At the PET-OMat-S (machine-learned potential) level, CaTiIrIn (No. 216) shows an E<sub>form</sub> of -0.27 eV per atom.

At the r2SCAN meta-GGA level, WMoTaC<sub>3</sub> (No. 174) shows an E<sub>form</sub> of -0.24 eV per atom.

At the OFR2 level, AgBSe<sub>2</sub> (No. 122) shows an E<sub>form</sub> of -0.12 eV per atom.

According to PET-OMat-S (machine-learned potential), Au<sub>5</sub>SiP (No. 123) has an E<sub>form</sub> of 0.18 eV per atom.

At the HSE06 hybrid DFT level, NaMgAs (No. 129) shows an E<sub>form</sub> of -0.75 eV per atom.

According to MS1, SrLaAuS<sub>3</sub> (No. 63) (remark: doubtful: it includes the strain energy of another functional's geometry) has an E<sub>form</sub> of -1.69 eV per atom.

At the DFT-LDA level, Pd<sub>3</sub>PtPb<sub>4</sub> (No. 6) (remark: doubtful: it includes the strain energy of another functional's geometry) shows an E<sub>form</sub> of -0.24 eV per atom.

At the optB86b-vdW level, CaLuNi<sub>2</sub>As<sub>2</sub> (No. 164) (remark: doubtful: it includes the strain energy of another functional's geometry) shows an E<sub>form</sub> of -0.94 eV per atom.

According to PET-OMAD-S (machine-learned potential), GaAl<sub>3</sub>As<sub>2</sub>Bi<sub>2</sub> (No. 8) has an E<sub>form</sub> of -0.10 eV per atom.

According to rMS-RPBEl, ZrPb2S3Se3 (P3m1) (remark: doubtful: it includes the strain energy of another functional's geometry) has an E<sub>form</sub> of -0.41 eV per atom.

At the DFT-LDA level, ScInPbI<sub>6</sub> (No. 149) shows an E<sub>form</sub> of -1.18 eV per atom.

At the GGA-PBEsol level, Mg<sub>2</sub>Zr<sub>3</sub>TiO<sub>10</sub> (No. 8) shows an E<sub>form</sub> of -3.22 eV per atom.